* tetragonal LuAgTe₂ [P-42₁m]: r²SCAN+rVV10 density 7.91 g/cm³, energy above competing phases 4 meV/atom, cohesive energy 4.16 eV/atom; vs measured: LuAgTe2 (trigonal, CuScS2 type, P3m1): density = 8.06 g/cm³ (X-ray)
* trigonal Ge₅Sb₂Te₅ [P3m1]: r2SCAN density 5.97 g/cm³, energy above competing phases 60 meV/atom, cohesive energy 3.01 eV/atom
* Ba2Sr2O(O2)3 [P4/m]: r²SCAN+rVV10 density 5.08 g/cm³, energy above competing phases 91 meV/atom, cohesive energy 4.81 eV/atom
* GeSi3C4 [Pmn21], (010) surface, against: water: r²SCAN+rVV10 semilocal ionisation energy 5.69 eV, semilocal electron affinity 3.04 eV
* triclinic Li₃Al₅Te₈ [P1], (102)-oriented surface: r²SCAN+rVV10 (remark: may be polar) surface energy 0.5 J/m²
* tetragonal Y₅Si₃ [I4/mcm]: r2SCAN theoretical band gap 0.0 eV; vs measured: Y5Si3 (P63/mcm): band gap = 0 eV (a metal, no gap)
* tetragonal TaNi₁₃Pd₂Al₄ [P4₂/m]: r2SCAN shear modulus 95 GPa, Young's modulus 248 GPa
* orthorhombic Cr₂Mo₃O₁₂, (100)-oriented surface, slab: large: the study of adsorption in HSE06+D4 (starting from r²SCAN's structures) adsorption energy of F by HSE06+D4 1.16 eV
* triclinic Li₆Zn₆V₅SbO₂₄ [P1]: r2SCAN volume 13 Å³ per atom
* orthorhombic SrSi₆N₈ [Pmn2₁], neutral Si vacancy, under silicon-rich conditions: r2SCAN formation energy 0.2 eV
* SrY3Si4 [Pmmn]: PBEsol shear modulus 55 GPa, Young's modulus 132 GPa
* Mg2ZnO3 [P21/m]: r²SCAN+rVV10 density 4.79 g/cm³, cohesive energy 4.86 eV/atom